Calculated properties

compound & space group & method & remark & result \\
\hline
Y2NiIr4Ga3 & P-4m2 & r2SCAN & - & per-atom electron population of the occupied Y(4d) states 1.9; occupied Y 4d band center relative to the Fermi level -2.80 eV; per-atom electron population of the occupied Ni(3d) states 8.7; occupied Ni 3d band center relative to the Fermi level -1.92 eV; per-atom electron population of the occupied Ir(5d) states 8.1; occupied Ir 5d band center relative to the Fermi level -2.65 eV \\
CoZnAgF₆ & #9 & r²SCAN+U & - & ΔE_f -2.08 eV atom⁻¹ \\
C8H7NS & P21 & r²SCAN+rVV10 shifted to the HSE06 gap & - & n_∞ 1.81; high-frequency dielectric constant 3.27; index of refraction at 589 nm 1.85; long-wavelength birefringence 0.287; birefringence (λ = 589 nm) 0.316; V-number 24 \\
Y2Pt3AuSn4 & P-4m2 & r2SCAN & - & zz component of the Y electric-field-gradient tensor in its principal axis system 2.66 ×10²¹ V/m²; Y quadrupolar asymmetry parameter η_Q 0.31 \\
Sr₂GeO₄ & #14 & r2SCAN & - & electron mass in a direction 23° away from the perpendicular to the b–c plane 0.40 m_0; m_e* along b 0.42 m_0; m_e* (23° from [001]) 0.43 m_0 \\
Zn₂Sr₃ & #167 & r2SCAN & - & average volume per atom 37.8 Å3/atom \\
Ga₂Ca₃Sr & #26 & r2SCAN & - & bulk resistivity times mean free path along the axis where the product is largest 76.7 ×10⁻¹⁶ Ω m² \\
BiSnNb₆ & #200 & r2SCAN & - & ΔE_f -0.14 eV atom⁻¹ \\
HfMnCs₂Se₄ & #70 & r²SCAN+rVV10 & - & magnitude of the spin contribution to the manganese magnetic moment in the presence of SOC 4.22 Bohr magnetons \\
AuPtLaCa & #38 & r2SCAN & - & unscreened Drude plasma energy 4.02 eV; lowest principal unscreened plasma frequency 3.29 eV; energy of the lowest-lying plasmon 11.30 eV; α_s (opaque sample) 45 %; luminous transmittance T_lum for a 10 nm thin film 40 %; energy width ΔE of the hyperbolic window 0.00 eV \\
YHo₅N₆ & #12 & r2SCAN & - & density of states effective mass for electrons 0.58 m_0; effective density of states in the conduction band at 300 K 1.1e+19 per cm³; energy separation to the next conduction band 1.55 eV; hole eff. mass 0.50 m_0; valence-band density-of-states effective mass 1.2 m_0; valence band effective density of states N_v at 300 K 3.2e+19 per cm³ \\
Tl3ErI6 & C2 & HSE06 & 4f levels left out & calculated E_g (direct) 3.46 eV \\
ZnAgMg & #74 & r2SCAN & - & ΔE_f -0.17 eV atom⁻¹ \\
VSbO2 & C2/m & r²SCAN+U & - & calculated bandgap 0.00 eV \\
Al₅PtSc & #123 & r2SCAN & - & Im ε_inter at ħω = 3 eV 13; Im ε_inter at ħω = 5 eV 8.4 \\
Sn₂Cr₇Ga₂Zn₂Ba₂O₂₂ & #164 & r²SCAN+U & - & partial DOS of Ba 5d states at E_F per eV and Ba atom 0.042; partial DOS of Zn 3d states at E_F per eV and Zn atom 0.017; partial DOS of Ga 4s states at E_F per eV and Ga atom 0.00; partial DOS of Ga 4p states at E_F per eV and Ga atom 0.004; partial DOS of Cr 3d states at E_F per eV and Cr atom 0.66; partial DOS of Sn 5s states at E_F per eV and Sn atom 0.002 \\
KSrYB₂O₆ & #11 & HSE06 & - & calculated E_g (direct) 5.69 eV; calculated band gap including spin-orbit coupling 5.69 eV \\
RuTmSi & #62 & r2SCAN & - & Im ε_inter at ħω = 0.5 eV 44; Im ε_inter at ħω = 0.75 eV 30; Im ε_inter at ħω = 1 eV 23; Im ε_inter at ħω = 1.25 eV 22; Im ε_inter at ħω = 1.5 eV 19; Im ε_inter at ħω = 2 eV 18 \\
NiMgO₃ & #62 & r²SCAN+U & - & first-order pressure coefficient of the electronic gap 6.9 meV/GPa; calculated volume deformation potential of the band gap a_V -1.40 eV; calculated change in the smallest direct energy gap per unit volumetric strain -0.73 eV; hydrostatic bulk modulus 203 GPa \\
Sn₄In & #65 & r2SCAN & - & reflectivity (450 nm) 88 %; reflectivity (550 nm) 87 %; reflectivity (633 nm) 83 %; reflectivity (650 nm) 83 % \\
Be₅Co & #216 & r2SCAN & - & smallest beryllium–beryllium separation d_min 2.03 angstrom; minimum cobalt–beryllium bond distance d_min 2.39 angstrom \\
Cu₂CeCs₃Cl₉ & #164 & r²SCAN+rVV10 & - & magnetization 0.045 T; Fermi-level spin polarization -3 % \\
RhCs₂Cl₂F₄ & #139 & HSE06 & - & calculated E_g (direct) 2.02 eV \\
ZrNbMn4 & C2/m & r2SCAN & - & smallest manganese–manganese separation d_min 2.46 angstrom; minimum niobium–manganese bond distance d_min 2.90 angstrom; minimum zirconium–manganese bond distance d_min 2.92 angstrom \\